{"formula": "hydroxylated α-cristobalite SiO₂(101) with 4.9 single silanols per nm²", "case": "reaction O-H* + SiMe3(NMe2) + NH3 → O-SiMe3* + HNMe2 + NH3 (first ligand exchange), 1.63 nm² slab cell", "xc": "r2SCAN+rVV10", "length of the new Si-O bond in the product [Å]": 1.66}
{"formula": "amorphous InGaZnO₄ (a-InGaZnO₄)", "case": "O atom (bonded to 3 In and 1 Zn; 3.45 Å from the defect) at an O vacancy holding two H (charge +2; as one H on metal and a hydroxyl; the missing O was bonded to 2 Ga and 1 Zn; nearest metals Ga at 1.8 Å, Ga at 1.9 Å, Zn at 2.5 Å, Zn at 3.9 Å and Ga at 3.9 Å)", "xc": "DFT-r2SCAN", "remark": "not checked against measurements; a learned potential made the glass; without the cell's charged background, about 0.2 eV higher per unit of positive charge; with the core hole its sign may differ", "initial-state O 1s binding-energy shift (relative to its element's mean in the defect-free film) [eV]": 0.45, "initial-state O 1s binding-energy shift (relative to the same atom without the defect) [eV]": 0.15}
{"formula": "clean Ru(0001) surface", "case": "RuO4 adsorbed on a full inhibitor layer of butylamine (bound by BuNH2 → C4H10N* + ½ H2; 2.5 per nm²), lateral cell area: 1.57 nm²", "xc": "optB88-vdW//r2SCAN+rVV10", "remark": "not checked against measurements", "molecular adsorption energy (negative if bound) [eV]": -4.58}
{"formula": "a free-standing (112) film of 4 cation layers cut from tetragonal (P42/nmc) HfO2", "case": "indexed on a 3.6 × 3.6 × 5.2 Å cell, bare", "xc": "PBEsol on r2SCAN+rVV10 geometries", "remark": "not checked against measurements; the film left that phase as it relaxed, and what it became depends on the search", "excess energy per surface area (mean of both faces, relative to the crystal) [J/m²]": 1.374, "energy relative to the bulk monoclinic (P21/c) phase [meV per cation]": 914.2, "magnitude of the difference between its faces' vacuum levels [eV]": 0.00}